GeSbSe in C2/m, #12 was studied in HSE06+D3(BJ), where its calculated E_g (direct) equals 1.167 eV.
Within HSE06+D3(BJ), C6H16O14 in P-1, #2 (-0.5% isotropic strain within the (001) plane) is found to have a calculated E_g (direct) of 7.033 eV and a hole conductivity effective mass (directional harmonic mean) of 1.694 m₀.